{"formula": "dissociative ionization of gas-phase SiF2(OH)2 by electron impact to give SiF(OH)2⁺ + F + 2e⁻", "xc": "CCSD(T)//ωB97X-D3(BJ)", "remark": "not checked against measurements", "thermochemical threshold energy at 0 K [eV]": 14.52}
{"formula": "gas-phase ion-pair formation e⁻ + ZrMeCl → ZrCl⁺ + CH3⁻ + e⁻", "xc": "ωB97M-V//ωB97X-D3(BJ)", "remark": "not checked against measurements; a ground state's spin is unsure", "thermochemical threshold energy at 0 K [eV]": 9.59}
{"formula": "the gas-phase dissociative ionization e⁻ + SiMeF3 → SiF3⁺ + CH3 + 2 e⁻", "xc": "B2GP-PLYP-D3(BJ)//ωB97X-D3(BJ)", "remark": "not checked against measurements", "thermochemical threshold energy at 0 K [eV]": 13.38}
{"formula": "the gas-phase dissociative ionization e⁻ + MoCp(CO)(NO) → MoCp(NO)⁺ + CO + 2 e⁻", "xc": "B2GP-PLYP-D3(BJ)//ωB97X-D3(BJ)", "remark": "not checked against measurements; the double hybrid and the other functionals disagree", "thermochemical threshold energy at 0 K [eV]": 9.55}
{"formula": "gas-phase electron-impact dissociative ionization MnF + e⁻ → Mn⁺ + F + 2e⁻", "xc": "PBE0-D3(BJ)//ωB97X-D3(BJ)", "remark": "not checked against measurements", "thermochemical threshold energy at 0 K [eV]": 11.86}
{"formula": "neutral loss of CO on electron ionization of gaseous MnI(CO)2 (products: MnI(CO)⁺ + CO + 2 e⁻)", "xc": "r²SCAN-D4//ωB97X-D3(BJ)", "remark": "not checked against measurements", "thermochemical threshold energy at 0 K [eV]": 8.24}
{"formula": "gas-phase ion-pair formation e⁻ + ZnHMe → ZnMe⁺ + H⁻ + e⁻", "xc": "r²SCAN-D4//ωB97X-D3(BJ)", "remark": "not checked against measurements", "thermochemical threshold energy at 0 K [eV]": 10.07}
{"formula": "F⁻ + PO⁺ ion-pair channel of gas-phase POF under electron impact", "xc": "ωB97M-V//ωB97X-D3(BJ)", "remark": "not checked against measurements", "thermochemical threshold energy at 0 K [eV]": 10.64}